NaO (space group C2/m) / DFT-PBEsol / highest phonon frequency at q = 0 for the cell used in the calculation 849.9 cm⁻¹
Y3Sc2InN6 (space group #10) / B3LYP / highest phonon frequency at q = 0 for the cell used in the calculation 636.0 cm⁻¹ / enthalpy of mixing ΔH_mix from the P2/m end members Sc5InN6 and Y5InN6 58.90 meV per atom
AlTeAt (space group #2) / rVV10 / highest phonon frequency at q = 0 for the cell used in the calculation 354.0 cm⁻¹
ordered K0.25Na0.75CN (space group #6) / r2SCAN+D4 / highest phonon frequency at q = 0 for the cell used in the calculation 2161 cm⁻¹ / enthalpy of mixing ΔH_mix from the Pnma end members KCN and NaCN 4.652 meV per atom
NaCl-type AgI / DFT-r2SCAN / highest phonon frequency at q = 0 for the cell used in the calculation 102.5 cm⁻¹
CuAlS2 (space group #84) / DFT-PBEsol / highest phonon frequency at q = 0 for the cell used in the calculation 502.9 cm⁻¹
ordered BeSe0.75S0.25 (space group #38) / DFT-r2SCAN / highest phonon frequency at q = 0 for the cell used in the calculation 579.4 cm⁻¹ / enthalpy of mixing ΔH_mix from the P42/mnm end members BeS and BeSe 10.62 meV per atom
Sc2MnAgC (space group #123), +1.5% axial strain in the [001] direction / MACE-MPA-0 (machine-learned potential) / highest phonon frequency at q = 0 for the cell used in the calculation 550.5 cm⁻¹ / E(ε) − E(0) 1.147 meV per atom / σ_uniaxial (tensile > 0) 1.484 GPa
Nb3N5 (space group Cmcm) / DFT-r2SCAN / highest phonon frequency at q = 0 for the cell used in the calculation 843.2 cm⁻¹
In2SeBr6 (space group I4/m) / DFT-HSE06 / highest phonon frequency at q = 0 for the cell used in the calculation 209.7 cm⁻¹
Sr2TiSnO6 (space group #87) / DFT-HSE06 / highest phonon frequency at q = 0 for the cell used in the calculation 822.3 cm⁻¹
Mg2TeS (space group Pm) / DFT-PBEsol / highest phonon frequency at q = 0 for the cell used in the calculation 345.4 cm⁻¹ / enthalpy of mixing ΔH_mix from the R3m end members MgS and MgTe 29.98 meV per atom